At the DFT (PBE) level, the GaInAsSb (11-20) surface (#156) (4.4 Å film) shows an electron affinity of 3.64 eV.
At the PBE+D3(BJ) level, an atomically thin sheet of Ga6Te3Se2S (remark: doubtful) shows an electron affinity of 4.16 eV.